Calculated properties

HSE06-D3(BJ)//r2SCAN+rVV10 with a CCSD(T) cluster correction predicts that the reaction O-H* + SnCl4 → O-SnCl3* + HCl (first ligand exchange) on α-cristobalite SiO2(101) with a single-silanol density of 4.9 nm⁻² (cell area 1.63 nm²) (remark: r2SCAN+rVV10 missed its lab check on barriers) has a transition-state energy above the adsorbed reactants of 0.92 eV, a transition-state energy relative to the separated reactants of 0.27 eV, an Ea,rev (from adsorbed products) of 0.46 eV and an effective activation barrier E_eff (maximum height of any state above any preceding state, desorption included) of 0.92 eV.